formula; system; method; remark; distance between the attacked Si and the Br of the molecule [Å]
OH-containing amorphous SiO₂ (OH/Si molar ratio 1/6, cell composition Si₃₆O₇₅H₆); reaction Si-OH + HBr → Si-Br + H2O of one molecule with one Si-OH bond, at one 1.61 Å bond picked as typical, with the attacked Si bonded to 4 O, and the leaving O to 1 H and 1 Si at an angle of 125° to the bond, in the product; r²SCAN+rVV10; the glass is a bond-switching model; 2.21
hydrogenated amorphous silicon-carbon alloy (a-SiC:H) with 42 at.% H (model composition Si₄₀C₄₄H₆₀); reaction Si-H + HBr → Si-Br + H2 of one molecule with one Si-H bond, at one 1.49 Å bond picked as typical, with the attacked Si bonded to 2 H and 2 C, and the leaving H to 1 Si, in the product; r²SCAN+rVV10; the glass is a bond-switching model; 2.24